At the r²SCAN shifted to the HSE06 gap level, KMgPO4·H2O [Pmn21] shows a refractive index for 589 nm light polarised parallel to the a-axis of 1.57, a nb(589 nm) of 1.56 and a n (E ∥ c, λ = 589 nm) of 1.57. At the r²SCAN+rVV10 shifted to the HSE06 gap level, Cs6Au2H3Cl [C2/m] shows a 589 nm refractive index for polarization 8° off the c-axis of 2.16, a refractive index at 589 nm nearly normal to the bc plane of 2.43 and a nb(589 nm) of 3.40. According to r²SCAN shifted to the HSE06 gap, orthorhombic cesium indium oxide CsInO₂ [Pna2₁] has a refractive index for 589 nm light polarised parallel to the a-axis of 1.86, a nb(589 nm) of 1.90 and a n (E ∥ c, λ = 589 nm) of 1.88. At the r²SCAN+rVV10 shifted to the HSE06 gap level, rhombohedral cesium potassium cadmium arsenide Cs₂K₂CdAs₂ [R3̄m] shows a refractive index at 589 nm (E ⊥ c) of 2.67 and a n (E ∥ c, λ = 589 nm) of 3.73. According to r²SCAN shifted to the HSE06 gap, tetragonal francium rubidium palladium fluoride Fr₂RbPdF₆ [I4/mmm] has a refractive index at 589 nm (E ⊥ c) of 1.63 and a n (E ∥ c, λ = 589 nm) of 1.62. According to r²SCAN shifted to the HSE06 gap, monoclinic francium indium sulfide FrIn₅S₈ [C2/m] has a 589 nm refractive index along an indicatrix axis inclined at 29° to a of 2.72, a nb(589 nm) of 2.73 and a 589 nm refractive index for polarization 17° off the c-axis of 2.76. According to r²SCAN+rVV10 shifted to the HSE06 gap, C20H16O2 [P-1] has a 589 nm refractive index for polarization 48° off the c-axis of 1.71, a refractive index at 589 nm for light polarized at 10° to b of 2.05 and a 589 nm refractive index for polarization 42° off the c-axis of 2.23. According to r²SCAN shifted to the HSE06 gap + SOC, Rb3LaBi2S6 [C2/m] has a refractive index at 589 nm normal to the ab plane of 2.66, a nb(589 nm) of 3.02 and a refractive index for 589 nm light polarised parallel to the a-axis of 3.02. According to r²SCAN+rVV10 shifted to the HSE06 gap, tetragonal GdOI [P4/nmm] has a refractive index at 589 nm (E ⊥ c) of 2.20 and a n (E ∥ c, λ = 589 nm) of 2.09. At the r²SCAN+rVV10 shifted to the HSE06 gap level, tetragonal Ca₄AsS₂Br [I4/mmm] shows a refractive index at 589 nm (E ⊥ c) of 2.53 and a n (E ∥ c, λ = 589 nm) of 2.59. At the r²SCAN shifted to the HSE06 gap level, monoclinic KAg(NO₃)₂ [C2/c] shows a 589 nm refractive index for polarization 23° off the c-axis of 1.46, a nb(589 nm) of 1.78 and a 589 nm refractive index along an indicatrix axis inclined at 40° to a of 1.80. At the r²SCAN+U shifted to the HSE06 gap level, monoclinic Mn₂VSbO₆ [P2₁/c] shows a 589 nm refractive index for polarization 58° off the c-axis of 2.05, a nb(589 nm) of 2.10 and a 589 nm refractive index along an indicatrix axis inclined at 25° to a of 2.12. At the r²SCAN+rVV10 shifted to the HSE06 gap level, triclinic C₃₈H₈F₂₀Mo₂N₂O₈ [P1̄] shows a 589 nm refractive index for polarization 28° off the c-axis of 1.79, a refractive index at 589 nm for light polarized at 38° to b of 2.29 and a refractive index at 589 nm for light polarized at 59° to b of 2.78. According to r²SCAN shifted to the HSE06 gap, triclinic sodium palladium fluoride Na₆PdF₁₂ [P1̄] has a 589 nm refractive index for polarization 40° off the c-axis of 1.52, a 589 nm refractive index along an indicatrix axis inclined at 43° to a of 1.68 and a refractive index at 589 nm for light polarized at 36° to b of 3.30. At the r²SCAN shifted to the HSE06 gap level, monoclinic GdMoO₄F [P2₁/c] shows a 589 nm refractive index for polarization 30° off the c-axis of 1.97, a 589 nm refractive index along an indicatrix axis inclined at 53° to a of 2.02 and a nb(589 nm) of 2.03. At the r²SCAN+rVV10 shifted to the HSE06 gap level, tetragonal rubidium holmium selenide RbHoSe₄ [P4/nbm] shows a refractive index at 589 nm (E ⊥ c) of 3.12 and a n (E ∥ c, λ = 589 nm) of 2.33. According to r²SCAN+rVV10 shifted to the HSE06 gap, monoclinic cesium indium telluride CsInTe₂ [C2/c] has a refractive index at 589 nm normal to the ab plane of 2.56, a refractive index for 589 nm light polarised parallel to the a-axis of 2.70 and a nb(589 nm) of 2.70. At the r²SCAN+rVV10 shifted to the HSE06 gap level, triclinic C₂₆H₂₈Cl₂CuN₄Se₄ [P1̄] shows a refractive index at 589 nm for light polarized at 18° to b of 1.76, a 589 nm refractive index along an indicatrix axis inclined at 47° to a of 1.88 and a 589 nm refractive index for polarization 31° off the c-axis of 1.96. According to r²SCAN shifted to the HSE06 gap, orthorhombic LiY(CN₂)₂ [Pbcn] has a refractive index for 589 nm light polarised parallel to the a-axis of 2.42, a nb(589 nm) of 1.71 and a n (E ∥ c, λ = 589 nm) of 1.71. At the r²SCAN shifted to the HSE06 gap level, monoclinic strontium bismuth molybdenum oxide SrBi₂Mo₄O₁₆ [C2/c] shows a nb(589 nm) of 2.30, a 589 nm refractive index for polarization 25° off the c-axis of 2.31 and a 589 nm refractive index along an indicatrix axis inclined at 26° to a of 2.35. At the r²SCAN shifted to the HSE06 gap level, rhombohedral sodium promethium erbium sulfide Na₄Pm₃ErS₈ [R3̄m] shows a refractive index at 589 nm (E ⊥ c) of 2.40 and a n (E ∥ c, λ = 589 nm) of 2.25. At the r²SCAN shifted to the HSE06 gap level, monoclinic lithium yttrium scandium selenide Li₂YScSe₄ [P2/m] shows a refractive index at 589 nm normal to the bc plane of 2.61, a n (E ∥ c, λ = 589 nm) of 2.82 and a nb(589 nm) of 2.82. According to r²SCAN+rVV10 shifted to the HSE06 gap, C5H9LuN2O8 [C2221] has a refractive index for 589 nm light polarised parallel to the a-axis of 1.63, a nb(589 nm) of 1.65 and a n (E ∥ c, λ = 589 nm) of 1.59. According to r²SCAN shifted to the HSE06 gap, monoclinic potassium gold phosphide KAuP₂ [C2/c] has a nb(589 nm) of 2.64, a 589 nm refractive index for polarization 24° off the c-axis of 3.07 and a 589 nm refractive index along an indicatrix axis inclined at 58° to a of 3.64. According to r²SCAN+rVV10 shifted to the HSE06 gap, triclinic C₁₂H₁₀I₃N₂Sb [P1̄] has a 589 nm refractive index for polarization 18° off the c-axis of 2.22, a refractive index at 589 nm for light polarized at 16° to b of 2.28 and a 589 nm refractive index along an indicatrix axis inclined at 11° to a of 2.47. According to r²SCAN shifted to the HSE06 gap, orthorhombic potassium copper manganese sulfide KCuMnS₂ [Cmme] has a refractive index for 589 nm light polarised parallel to the a-axis of 2.49, a nb(589 nm) of 2.24 and a n (E ∥ c, λ = 589 nm) of 2.38. At the r²SCAN shifted to the HSE06 gap level, Na2PrHoS4 [P2/m] shows a refractive index at 589 nm normal to the ab plane of 2.24, a nb(589 nm) of 2.39 and a refractive index for 589 nm light polarised parallel to the a-axis of 2.40. According to r²SCAN shifted to the HSE06 gap + SOC, rhombohedral Pb₂GeI₆ [R3̄m] has a refractive index at 589 nm (E ⊥ c) of 3.09 and a n (E ∥ c, λ = 589 nm) of 2.88. At the r²SCAN shifted to the HSE06 gap level, rhombohedral silver indium fluoride Ag₃InF₆ [R3̄c] shows a refractive index at 589 nm (E ⊥ c) of 1.65 and a n (E ∥ c, λ = 589 nm) of 1.64. According to r²SCAN+rVV10 shifted to the HSE06 gap, triclinic CH₄O₇P₂Pu [P1̄] has a refractive index at 589 nm for light polarized at 47° to b of 1.76, a 589 nm refractive index for polarization 10° off the c-axis of 1.80 and a 589 nm refractive index along an indicatrix axis inclined at 40° to a of 1.84. At the r²SCAN shifted to the HSE06 gap level, monoclinic barium chromium oxide BaCrO₄ [P2₁/c] shows a nb(589 nm) of 2.02, a refractive index at 589 nm normal to the ab plane of 2.04 and a refractive index for 589 nm light polarised parallel to the a-axis of 2.10. Measurements on BaCrO4 (hashemite, Pnma) find a refractive index of 1.96 (at 589 nm, orthorhombic). At the r²SCAN+U shifted to the HSE06 gap level, rhombohedral zinc nickel oxide ZnNi₃O₇ [R3̄] shows a refractive index at 589 nm (E ⊥ c) of 3.33 and a n (E ∥ c, λ = 589 nm) of 2.72.